Ru(C2H5)Cp(CO)2 adsorbed on Ru(10-15) precovered with 8.9 NH per nm², surface cell area 1.69 nm²
functional: rev-vdW-DF2
remark: this method missed its lab check on clean surfaces; it binds differently on the clean surface
E$_{ads}$ − E$_{ads}$(clean surface), positive if weaker: 1.86 eV

gas-phase dipolar dissociation e⁻ + AuCl(PF$_3$) → AuCl⁻ + PF$_3$⁺ + e⁻
functional: r2SCAN-D4//ωB97X-D3(BJ)
remark: not checked against measurements
minimum energy thermochemically required for the reaction at 0 K: 11.40 eV

single F atom inserted into amorphous TiN, in one cell, at the highest saddle of the easiest endless path, with nearby atoms Ti 1.94, Ti 2.05, N 2.16, Ti 2.25 Å away, without zero-point energy
functional: DFT-r2SCAN
remark: not checked against measurements; a cell of the glass isn't fully settled; a most stable site has a host atom moved to another place, and a lower one may have been missed; for H in metallic glasses such barriers are mostly above the measured ones; a learned potential made the glass
diffusion activation energy: 3.50 eV

beta-silicon nitride (space group P6$_3$/m, hexagonal), As atom occupying a Si lattice site ($\mathrm{As_{Si}}$), charge 0, spin 1/2, about Cs symmetry, nucleus: As with 4 N at 1.84 to 1.93 Å, part of the defect and with the most spin
functional: DFT-HSE06
remark: this charge is never the stable one
arsenic-75 quadrupolar coupling constant C$_Q$: -52.9 MHz
electric field gradient asymmetry parameter: 0.28
∫(ρ↑ − ρ↓) dV over the atom's Voronoi cell: 0.300 electrons
s-orbital spin population in the atom's PAW sphere: 0.198 electrons
PAW-sphere p spin population of the atom: 0.039 electrons
atomic d spin population ρ$_d$ (PAW sphere): 0.012 electrons

single Ti-for-Cu substitution in the uppermost atomic plane of Cu(110)
functional: rev-vdW-DF2
h_Ti above the clean-surface top atomic plane: 0.16 Å
off-site relaxation distance of titanium: 0.16 Å
nearest Ti–Cu separation: 2.57 Å
Bader net atomic charge Q(Ti): 1.10 e
maximum displacement of the host atoms: 0.05 Å

pristine C54 TiSi$_2$(001), C atom (bonded to H, C and N) of intact adsorbed pyrrole, areal coverage of 0.64 per square nanometer
functional: r2SCAN+rVV10
remark: the thin slab distorts; the surface is metastable, as it has a lower form
bond distance R(C–H): 1.08 Å
d_C-C: 1.34 Å
bond distance R(C–N): 1.44 Å
height along the surface normal, measured from the adsorbate-free slab's topmost heavy atom: 3.0 Å

SiHI2 adsorbed on Si-terminated CoSi2(111) precovered with 4.0 (Cp) per nm², 1.49 nm² cell
functional: rev-vdW-DF2
remark: the layer rearranges into a higher form than its reference, and a lower one may exist
net Bader charge of the adsorbate: -0.25 e
adsorption-induced work function change: 0.52 eV
upper end of the adsorbate's harmonic vibrational spectrum: 2122 cm⁻¹

amorphous oxide with a metal composition of In:Ga:Zn = 1:1:4, Ga atom (neighbours O at 1.81, 1.82, 1.84 and 1.89 Å; nearest metal Zn at 2.79 Å; 4.6 Å from the defect) at an O vacancy (charge +1; the missing O was bonded to 1 In, 1 Ga and 1 Zn; nearest metals Ga at 1.7 Å, In at 2.1 Å, Zn at 2.4 Å, In at 3.5 Å and In at 3.5 Å)
functional: HSE06 on r2SCAN geometries
remark: a learned potential made the glass; it may ionize in a larger cell; this form is never the stable one in HSE06
s-orbital spin population in the atom's PAW sphere: 0.004 electrons
atomic p spin population (PAW sphere): 0.006 electrons
spin-up minus spin-down d occupation in the atom's PAW sphere: 0.002 electrons

aqueous cleavage of the Ti-N bond of Ti(NH2)3-NHTi(NH2)3 (a cluster model of a nitrogen-rich nitride of Ti) by H2O2 (keeping its O-O bond), 1 M etchant, 3 extra explicit solvent waters, competing path to the lowest found, bond from metal to incoming group forms first
functional: PBE0-D3(BJ)/SMD//B3LYP-D4
remark: this method missed its lab check; the metal has fewer neighbors than in many solids, so may react far more easily than its film; the metal may hold too few waters; ωB97M-V's barriers on metals are below measured ones; forms with a further bridge, which can be much lower, were left out
Gibbs energy of activation at 25 °C taken as the largest increase from the reactants or any preceding minimum: 46.3 kJ/mol

sphalerite-structure GaN:Gd (41.7 at.% of cations), stress-free, Ga$_{28}$Gd$_{20}$N$_{48}$ SQS supercell, one configuration
functional: r2SCAN+rVV10
remark: not checked against measurements
a-axis lattice parameter: 4.821 Å

a-InGaZnO$_4$ model prepared by cooling at 3 K/ps, In atom (bonded to 6 O at 2.13 to 2.42 Å), pristine structure from quench run 7
functional: DFT-r2SCAN
remark: such values missed their lab check, which had only other elements; a learned potential made the glass
¹¹⁵In NMR quadrupolar coupling parameter C_Q: 190 MHz
quadrupolar asymmetry parameter η$_Q$: 0.78

an O vacancy near the interface of SiO2 on the polar faces of GaN, 1.2 Å into the amorphous SiO2 from interface 1, the Ga face, (0001), of GaN against SiO2, at a site bonded to 1 Ga + 1 Si
functional: HISS
remark: one site in one model; a metastable level in HSE06; the same calculation in HSE06 missed its lab check
+2/+1 CTL relative to the GaN VBM: 3.07 eV
+1/0 CTL relative to the GaN VBM: 2.73 eV

a-In-Zn-O (cation ratio In:Zn = 5:1), In atom (bonded to 5 O at 2.04 to 2.27 Å), pristine structure from quench run 1
functional: r2SCAN with semicore states
remark: such values missed their lab check, which had only other elements; a learned potential made the glass
¹¹⁵In NMR quadrupolar coupling parameter C_Q: 304 MHz

dissociation of adsorbed CH$_3$CCH into CH$_3$CC* and H* on Si-terminated TaSi$_2$(10$\bar{1}$2)
functional: harmonic transition-state theory on rev-vdW-DF2
remark: this method missed its lab check on barriers; the surface itself rearranges
200 °C forward rate constant, log10(k/s⁻¹): 4.5
300 °C forward rate constant, log10(k/s⁻¹): 6.1
400 °C forward rate constant, log10(k/s⁻¹): 7.2
log10 of the reverse rate coefficient in s⁻¹ per surface site at 300 °C, for unit coverages of the reacting species: 4.6
log10 of the reactive sticking coefficient at 300 °C: 0.0

step in which adsorbed CCHCHC(O)CHC and adsorbed O react to give adsorbed CCHC(O)CHCC and adsorbed OH on Mo(110)
functional: harmonic transition-state theory on RPBE//rev-vdW-DF2
log10 k$_{fwd}$ (s⁻¹ per site, unit coverages) at 200 °C: -7.5
log10 k$_{fwd}$ (s⁻¹ per site, unit coverages) at 300 °C: -3.8
log10 k$_{fwd}$ (s⁻¹ per site, unit coverages) at 400 °C: -1.3
log10 of the reverse rate coefficient in s⁻¹ per surface site at 300 °C, for unit coverages of the reacting species: 5.1

hydroxyl-covered wurtzite-type ZnO(0001) bearing 5.6 bridge-bonded OH groups per square nanometer, O atom (bonded to Mo) of intact adsorbed MoO2Cl2, areal coverage of 0.92 per square nanometer
functional: r2SCAN+rVV10
remark: the slab has an unscreened polarization field; partly dissociated, with a bond stretched by over 18%; a bond of the surface opens
bond distance R(O–Mo): 1.68 Å
height along the surface normal, measured from the adsorbate-free slab's topmost heavy atom: 3.0 Å

bare W(110) surface, reaction Hf(OtBu)4 → C16H35HfO4* + H* (by C-H scission; Hf(OtBu)4 = tetrakis(tert-butoxo)hafnium) at a full inhibitor layer of ethanol (bound by EtOH → C2H5O* + ½ H2; 6.7 per nm²), less one molecule per cell,, supercell area 1.48 nm², p$_{gas}$ = 10 Pa
functional: transition-state theory on optB88-vdW//r2SCAN+rVV10
remark: not checked against measurements; an unconfirmed saddle; assumes that the H is carried off; the inhibitors move aside, over an unknown barrier; the reference layer relaxed to a lower form; with estimated vibrations
log10 of the net rate per site in s⁻¹ at 150 °C, ignoring competing reactions: -18.5
log10 of the net rate per site in s⁻¹ at 250 °C, ignoring competing reactions: -16.4
log10 of the net rate per site in s⁻¹ at 350 °C, ignoring competing reactions: -14.9

otherwise H-covered 4H-SiC(11-20), reaction SiF4(g) → SiF3* + F* (dissociative adsorption; SiF3 goes to the C atom and F to the Si atom) at two bonded surface atoms (bare Si and bare C), 1.07 nm² cell
functional: r2SCAN+rVV10
remark: not checked against measurements
ΔE$_{ads}$ before reaction (negative if bound): -0.36 eV
reaction energy ΔE, separated reactants → product: -2.80 eV

dissociation of adsorbed Si$_2$Cl$_6$ into SiCl$_2$SiCl$_3$* and Cl* on Si-terminated NbSi$_2$(10$\bar{1}$2)
functional: harmonic transition-state theory on rev-vdW-DF2
remark: this method missed its lab check on barriers
200 °C forward rate constant, log10(k/s⁻¹): 9.2
300 °C forward rate constant, log10(k/s⁻¹): 9.7
400 °C forward rate constant, log10(k/s⁻¹): 10.1
log10 of the reverse rate coefficient in s⁻¹ per surface site at 300 °C, for unit coverages of the reacting species: -2.1
log10 of the reactive sticking coefficient at 300 °C: -3.2

a-In-Ga-O (cation ratio In:Ga = 1:1), O atom (bonded to 1 In and 2 Ga at 1.86 to 2.07 Å), pristine structure from quench run 1
functional: HSE06 on r2SCAN geometries
remark: such values missed their lab check; a learned potential made the glass
¹⁷O quadrupole coupling constant (C_Q): 5.94 MHz

precursor complex in the gas-phase ligand metathesis of RhCl(CO)$_2$ with BH$_3$ giving RhH(CO)$_2$ and BH$_2$Cl, total electron spin 0
functional: ωB97X-D3(BJ)
B-Cl bond distance (bond that forms during the reaction): 4.08 Å
Mayer bond order (MBO) of the B–Cl bond created during the reaction: 0.07

reaction AlH(acac)* → Al(acac)* + H* on Al/Co-terminated CoAl(110), acac: acetylacetonate
functional: optB88-vdW//rev-vdW-DF2
remark: this method puts whole depositions too far uphill
surface reaction energy ΔE, each adsorbate in its own cell: -0.06 eV

pristine α-Al$_2$O$_3$(0001), C atom (bonded to 3 H and Al, and to Al of the surface; one of 2 alike) of intact adsorbed AlMe2(OiPr), areal coverage of 0.73 per square nanometer
functional: PBEsol ΔSCF on r2SCAN+rVV10 geometries
remark: not checked against measurements; at best metastable, as a reacted form is lower
chemical shift of the carbon 1s binding energy relative to carbon bound to 3 H and Al in dimethylaluminium isopropoxide vapour: -0.04 eV

rutile TiO$_2$, (100) film strained 50% of the way to the lattice of SnO2, space group Pnn2
functional: HSE06 on r2SCAN+rVV10 geometries
remark: not checked against measurements
computed band gap: 3.56 eV